formula; space group; system; theory; result
YVO₃ (yttrium vanadium oxide); Pnma, No. 62; -; GGA-PBE; "density 5.51 g/cm³; energy above competing phases 20 meV/atom; cohesive energy 6.71 eV/atom; states at Fermi level 0.64 per eV per atom"
Ta₂Ru₅SnB₂ (tantalum ruthenium tin boride); P4/mbm, No. 127; -; GGA-PBE; "density 12.35 g/cm³; energy above competing phases -21 meV/atom; cohesive energy 7.01 eV/atom; states at Fermi level 0.32 per eV per atom"
intermetallic HfIrAl; P6̄2m, No. 189; -; r²SCAN; "density 12.93 g/cm³; energy above competing phases 20 meV/atom; cohesive energy 6.69 eV/atom; states at Fermi level 0.46 per eV per atom"
Sr₂Mn₂PdSb₄ (strontium manganese palladium antimonide); P4mm, No. 99; -; r²SCAN; "density 6.19 g/cm³; energy above competing phases 25 meV/atom; cohesive energy 3.44 eV/atom; states at Fermi level 0.34 per eV per atom"
Ti6Sb2H; P-4m2; -; GGA-PBEsol; "density 6.34 g/cm³; states at Fermi level 1.55 per eV per atom"
scandium disilicide; Cmcm, No. 63; -; r²SCAN; "density 3.33 g/cm³; energy above competing phases 73 meV/atom; cohesive energy 4.96 eV/atom; states at Fermi level 0.35 per eV per atom"
RbFe₂Cl₂F₅; Cmcm, No. 63; -; r2SCAN+rVV10; "density 3.38 g/cm³; cohesive energy 4.11 eV/atom"
CrHfTaO6; Fdd2; -; GGA-PBE; "density 7.23 g/cm³; energy above competing phases 34 meV/atom; cohesive energy 6.93 eV/atom"
Cs₆RbPdTe₂ (cesium rubidium palladium telluride); P1̄, No. 2; -; GGA-PBE; "density 3.38 g/cm³; energy above competing phases 47 meV/atom; cohesive energy 1.94 eV/atom"
Cs2AuCl; P4/mmm; -; r2SCAN+rVV10; "density 5.82 g/cm³; energy above competing phases 18 meV/atom; cohesive energy 2.98 eV/atom"
ThRhGe (thorium rhodium germanide); I4₁md, No. 109; -; r²SCAN; "density 10.49 g/cm³; energy above competing phases 12 meV/atom; cohesive energy 6.05 eV/atom; states at Fermi level 0.67 per eV per atom"
Sn2C8(P2O7); P-3; -; r2SCAN+rVV10; "density 2.90 g/cm³; energy above competing phases 58 meV/atom; cohesive energy 6.19 eV/atom; states at Fermi level 0.00 per eV per atom"
ZrPdAs (zirconium palladium arsenide); P6̄2m, No. 189; no spin; r²SCAN; "density 8.73 g/cm³; cohesive energy 5.19 eV/atom; states at Fermi level 0.81 per eV per atom"
BaBOF3; P21; -; GGA-PBE; "density 4.49 g/cm³; energy above competing phases -17 meV/atom; cohesive energy 5.74 eV/atom"
CuIn₃As₂Se₂; Pm, No. 6; -; r2SCAN+rVV10; "density 5.67 g/cm³; energy above competing phases 21 meV/atom; cohesive energy 3.38 eV/atom"
BaHgCrF₄ (barium mercury chromium fluoride); P4/nmm, No. 129; -; r2SCAN+U; density 4.68 g/cm³